Calculated properties

crystal, case, functional, remark, defect level (-1/-2) above E_V of a-Al2SiO5 [eV], (-1/-2) charge transition level below the CBM of amorphous Al2SiO5 [eV]
O_i near the Al2SiO5/GaN(0001) interface, "0.4 Å into the amorphous Al2SiO5 from interface 2, the N face, (000-1), of GaN against Al2SiO5, bonded to 1 H + 1 N at charge 0, bonded to 2 Al at charge -2", HSE, one site in one model; a metastable level; includes a wider rearrangement of the stack; the defect moves or rebonds away from this site; this method missed its lab check, 1.48, 4.24